G0W0@ωB97X-D3(BJ)//ωB97X-D3(BJ) predicts that gaseous SnMeBr (name: bromo(methyl)tin) (remark: not checked against measurements) has a binding energy of occupied level 2 (counted from the highest, with levels of like energy grouped) of 10.5 eV, a binding energy of occupied level 3 (counted from the highest, with levels of like energy grouped) of 11.1 eV, a binding energy of occupied level 4 (counted from the highest, with levels of like energy grouped) of 14.2 eV, a binding energy of occupied level 5 (counted from the highest, with levels of like energy grouped) of 15.0 eV, a binding energy of occupied level 6 (counted from the highest, with levels of like energy grouped) of 22.2 eV and a binding energy of occupied level 7 (counted from the highest, with levels of like energy grouped) of 23.3 eV. G0W0@ωB97X-D3(BJ)//ωB97X-D3(BJ) predicts that gaseous AlF2Br (name: bromodifluoroaluminium) (remark: not checked against measurements) has a binding energy of occupied level 2 (counted from the highest, with levels of like energy grouped) of 13.7 eV, a binding energy of occupied level 3 (counted from the highest, with levels of like energy grouped) of 15.6 eV, a binding energy of occupied level 4 (counted from the highest, with levels of like energy grouped) of 16.1 eV, a binding energy of occupied level 5 (counted from the highest, with levels of like energy grouped) of 16.8 eV, a binding energy of occupied level 6 (counted from the highest, with levels of like energy grouped) of 17.8 eV and a binding energy of occupied level 7 (counted from the highest, with levels of like energy grouped) of 24.8 eV. G0W0@ωB97X-D3(BJ)//ωB97X-D3(BJ) gives gaseous SbMe2(NHtBu) (name: (tert-butylamido)dimethylantimony) (remark: not checked against measurements) a binding energy of occupied level 2 (counted from the highest, with levels of like energy grouped) of 8.6 eV, a binding energy of occupied level 3 (counted from the highest, with levels of like energy grouped) of 10.6 eV, a binding energy of occupied level 4 (counted from the highest, with levels of like energy grouped) of 11.2 eV, a binding energy of occupied level 5 (counted from the highest, with levels of like energy grouped) of 12.0 eV, a binding energy of occupied level 6 (counted from the highest, with levels of like energy grouped) of 13.0 eV and a binding energy of occupied level 7 (counted from the highest, with levels of like energy grouped) of 13.0 eV. G0W0@ωB97X-D3(BJ)//ωB97X-D3(BJ) predicts that gaseous GaMe3(NCMe) (name: (acetonitrile)trimethylgallium) (remark: not checked against measurements) has a binding energy of occupied level 2 (counted from the highest, with levels of like energy grouped) of 11.9 eV, a binding energy of occupied level 3 (counted from the highest, with levels of like energy grouped) of 12.7 eV, a binding energy of occupied level 4 (counted from the highest, with levels of like energy grouped) of 13.0 eV, a binding energy of occupied level 5 (counted from the highest, with levels of like energy grouped) of 13.7 eV, a binding energy of occupied level 6 (counted from the highest, with levels of like energy grouped) of 15.8 eV and a binding energy of occupied level 7 (counted from the highest, with levels of like energy grouped) of 17.0 eV. G0W0@ωB97X-D3(BJ)//ωB97X-D3(BJ) predicts that gaseous SnF2(OH)2 (name: difluorodihydroxotin) (remark: not checked against measurements) has a binding energy of occupied level 2 (counted from the highest, with levels of like energy grouped) of 13.8 eV, a binding energy of occupied level 3 (counted from the highest, with levels of like energy grouped) of 15.0 eV, a binding energy of occupied level 4 (counted from the highest, with levels of like energy grouped) of 15.5 eV, a binding energy of occupied level 5 (counted from the highest, with levels of like energy grouped) of 16.1 eV, a binding energy of occupied level 6 (counted from the highest, with levels of like energy grouped) of 17.3 eV and a binding energy of occupied level 7 (counted from the highest, with levels of like energy grouped) of 17.5 eV. G0W0@ωB97X-D3(BJ)//ωB97X-D3(BJ) gives gaseous TeCl(NCO) (name: chloro(isocyanato)tellurium) (remark: not checked against measurements) a binding energy of occupied level 2 (counted from the highest, with levels of like energy grouped) of 11.8 eV, a binding energy of occupied level 3 (counted from the highest, with levels of like energy grouped) of 12.5 eV, a binding energy of occupied level 4 (counted from the highest, with levels of like energy grouped) of 12.9 eV, a binding energy of occupied level 5 (counted from the highest, with levels of like energy grouped) of 13.3 eV, a binding energy of occupied level 6 (counted from the highest, with levels of like energy grouped) of 16.1 eV and a binding energy of occupied level 7 (counted from the highest, with levels of like energy grouped) of 16.3 eV. G0W0@ωB97X-D3(BJ)//ωB97X-D3(BJ) gives gaseous InMe2(NHMe) (name: dimethyl(methylamido)indium) (remark: not checked against measurements) a binding energy of occupied level 2 (counted from the highest, with levels of like energy grouped) of 9.5 eV, a binding energy of occupied level 3 (counted from the highest, with levels of like energy grouped) of 10.3 eV, a binding energy of occupied level 4 (counted from the highest, with levels of like energy grouped) of 12.8 eV, a binding energy of occupied level 5 (counted from the highest, with levels of like energy grouped) of 13.7 eV, a binding energy of occupied level 6 (counted from the highest, with levels of like energy grouped) of 14.0 eV and a binding energy of occupied level 7 (counted from the highest, with levels of like energy grouped) of 14.3 eV. G0W0@ωB97X-D3(BJ)//ωB97X-D3(BJ) predicts that gaseous Al(O)Me (name: methyloxoaluminium) (remark: not checked against measurements) has a binding energy of occupied level 2 (counted from the highest, with levels of like energy grouped) of 10.6 eV, a binding energy of occupied level 3 (counted from the highest, with levels of like energy grouped) of 13.5 eV, a binding energy of occupied level 4 (counted from the highest, with levels of like energy grouped) of 15.5 eV, a binding energy of occupied level 5 (counted from the highest, with levels of like energy grouped) of 23.6 eV and a binding energy of occupied level 6 (counted from the highest, with levels of like energy grouped) of 26.1 eV. G0W0@ωB97X-D3(BJ)//ωB97X-D3(BJ) predicts that gaseous InH(NMe3) (name: hydrido(trimethylamine)indium) (remark: not checked against measurements) has a binding energy of occupied level 2 (counted from the highest, with levels of like energy grouped) of 9.5 eV, a binding energy of occupied level 3 (counted from the highest, with levels of like energy grouped) of 11.8 eV, a binding energy of occupied level 4 (counted from the highest, with levels of like energy grouped) of 13.6 eV, a binding energy of occupied level 5 (counted from the highest, with levels of like energy grouped) of 13.9 eV, a binding energy of occupied level 6 (counted from the highest, with levels of like energy grouped) of 14.7 eV and a binding energy of occupied level 7 (counted from the highest, with levels of like energy grouped) of 16.6 eV. G0W0@ωB97X-D3(BJ)//ωB97X-D3(BJ) predicts that gaseous MgFCl (name: chlorofluoromagnesium) (remark: not checked against measurements) has a binding energy of occupied level 2 (counted from the highest, with levels of like energy grouped) of 13.0 eV, a binding energy of occupied level 3 (counted from the highest, with levels of like energy grouped) of 13.9 eV, a binding energy of occupied level 4 (counted from the highest, with levels of like energy grouped) of 14.7 eV, a binding energy of occupied level 5 (counted from the highest, with levels of like energy grouped) of 24.4 eV and a binding energy of occupied level 6 (counted from the highest, with levels of like energy grouped) of 34.8 eV. G0W0@ωB97X-D3(BJ)//ωB97X-D3(BJ) gives gaseous AlH2(OMe) (name: dihydrido(methoxo)aluminium) (remark: not checked against measurements) a binding energy of occupied level 2 (counted from the highest, with levels of like energy grouped) of 11.1 eV, a binding energy of occupied level 3 (counted from the highest, with levels of like energy grouped) of 11.8 eV, a binding energy of occupied level 4 (counted from the highest, with levels of like energy grouped) of 13.6 eV, a binding energy of occupied level 5 (counted from the highest, with levels of like energy grouped) of 15.5 eV, a binding energy of occupied level 6 (counted from the highest, with levels of like energy grouped) of 15.6 eV and a binding energy of occupied level 7 (counted from the highest, with levels of like energy grouped) of 16.6 eV. G0W0@ωB97X-D3(BJ)//ωB97X-D3(BJ) gives gaseous ZnCl(dmp) (name: chloro(3-dimethylaminopropyl)zinc) (remark: not checked against measurements) a binding energy of occupied level 2 (counted from the highest, with levels of like energy grouped) of 10.3 eV, a binding energy of occupied level 3 (counted from the highest, with levels of like energy grouped) of 10.5 eV, a binding energy of occupied level 4 (counted from the highest, with levels of like energy grouped) of 10.6 eV, a binding energy of occupied level 5 (counted from the highest, with levels of like energy grouped) of 12.0 eV, a binding energy of occupied level 6 (counted from the highest, with levels of like energy grouped) of 12.1 eV and a binding energy of occupied level 7 (counted from the highest, with levels of like energy grouped) of 12.4 eV. G0W0@ωB97X-D3(BJ)//ωB97X-D3(BJ) gives gaseous GaF3(SMe2) (name: (dimethyl sulfide)trifluorogallium) (remark: not checked against measurements) a binding energy of occupied level 2 (counted from the highest, with levels of like energy grouped) of 13.1 eV, a binding energy of occupied level 3 (counted from the highest, with levels of like energy grouped) of 13.6 eV, a binding energy of occupied level 4 (counted from the highest, with levels of like energy grouped) of 13.7 eV, a binding energy of occupied level 5 (counted from the highest, with levels of like energy grouped) of 14.4 eV, a binding energy of occupied level 6 (counted from the highest, with levels of like energy grouped) of 14.5 eV and a binding energy of occupied level 7 (counted from the highest, with levels of like energy grouped) of 14.9 eV. G0W0@ωB97X-D3(BJ)//ωB97X-D3(BJ) predicts that gaseous CdCl2 (name: cadmium dichloride) (remark: not checked against measurements) has a binding energy of occupied level 2 (counted from the highest, with levels of like energy grouped) of 12.0 eV, a binding energy of occupied level 3 (counted from the highest, with levels of like energy grouped) of 12.5 eV, a binding energy of occupied level 4 (counted from the highest, with levels of like energy grouped) of 13.2 eV, a binding energy of occupied level 5 (counted from the highest, with levels of like energy grouped) of 19.4 eV, a binding energy of occupied level 6 (counted from the highest, with levels of like energy grouped) of 19.7 eV and a binding energy of occupied level 7 (counted from the highest, with levels of like energy grouped) of 24.6 eV. G0W0@ωB97X-D3(BJ)//ωB97X-D3(BJ) gives gaseous In(OMe) (name: methoxoindium) (remark: not checked against measurements) a binding energy of occupied level 2 (counted from the highest, with levels of like energy grouped) of 9.4 eV, a binding energy of occupied level 3 (counted from the highest, with levels of like energy grouped) of 10.4 eV, a binding energy of occupied level 4 (counted from the highest, with levels of like energy grouped) of 14.3 eV, a binding energy of occupied level 5 (counted from the highest, with levels of like energy grouped) of 14.6 eV, a binding energy of occupied level 6 (counted from the highest, with levels of like energy grouped) of 14.9 eV and a binding energy of occupied level 7 (counted from the highest, with levels of like energy grouped) of 21.1 eV. G0W0@ωB97X-D3(BJ)//ωB97X-D3(BJ) gives gaseous Ga(acac) (name: (acetylacetonato)gallium) (remark: not checked against measurements) a binding energy of occupied level 2 (counted from the highest, with levels of like energy grouped) of 9.0 eV, a binding energy of occupied level 3 (counted from the highest, with levels of like energy grouped) of 10.0 eV, a binding energy of occupied level 4 (counted from the highest, with levels of like energy grouped) of 11.8 eV, a binding energy of occupied level 5 (counted from the highest, with levels of like energy grouped) of 12.5 eV, a binding energy of occupied level 6 (counted from the highest, with levels of like energy grouped) of 13.2 eV and a binding energy of occupied level 7 (counted from the highest, with levels of like energy grouped) of 13.8 eV. G0W0@ωB97X-D3(BJ)//ωB97X-D3(BJ) gives gaseous AlMe2(NCO) (name: (isocyanato)dimethylaluminium) (remark: not checked against measurements) a binding energy of occupied level 2 (counted from the highest, with levels of like energy grouped) of 11.2 eV, a binding energy of occupied level 3 (counted from the highest, with levels of like energy grouped) of 11.4 eV, a binding energy of occupied level 4 (counted from the highest, with levels of like energy grouped) of 12.4 eV, a binding energy of occupied level 5 (counted from the highest, with levels of like energy grouped) of 14.2 eV, a binding energy of occupied level 6 (counted from the highest, with levels of like energy grouped) of 15.6 eV and a binding energy of occupied level 7 (counted from the highest, with levels of like energy grouped) of 16.7 eV. G0W0@ωB97X-D3(BJ)//ωB97X-D3(BJ) gives gaseous SnH3(SH) (name: trihydrido(sulfanyl)tin) (remark: not checked against measurements) a binding energy of occupied level 2 (counted from the highest, with levels of like energy grouped) of 11.2 eV, a binding energy of occupied level 3 (counted from the highest, with levels of like energy grouped) of 12.2 eV, a binding energy of occupied level 4 (counted from the highest, with levels of like energy grouped) of 14.1 eV, a binding energy of occupied level 5 (counted from the highest, with levels of like energy grouped) of 17.2 eV and a binding energy of occupied level 6 (counted from the highest, with levels of like energy grouped) of 22.4 eV. G0W0@ωB97X-D3(BJ)//ωB97X-D3(BJ) predicts that gaseous Mg(NH2)(NEtMe) (name: amido(ethylmethylamido)magnesium) (remark: not checked against measurements) has a binding energy of occupied level 2 (counted from the highest, with levels of like energy grouped) of 8.8 eV, a binding energy of occupied level 3 (counted from the highest, with levels of like energy grouped) of 10.7 eV, a binding energy of occupied level 4 (counted from the highest, with levels of like energy grouped) of 12.3 eV, a binding energy of occupied level 5 (counted from the highest, with levels of like energy grouped) of 12.6 eV, a binding energy of occupied level 6 (counted from the highest, with levels of like energy grouped) of 13.5 eV and a binding energy of occupied level 7 (counted from the highest, with levels of like energy grouped) of 14.2 eV.